Q: What does r²SCAN+rVV10 give for rhombohedral GeAs [No. 166]?
A: The (ρλ)_max (worst transport axis) is 296 ×10⁻¹⁶ Ω m².